Simulation summary

At the DFT (r2SCAN) level, BaB2HfO6 (space group R-3) (remark: without LO-TO splitting) shows a top optical phonon of 1263 cm⁻¹.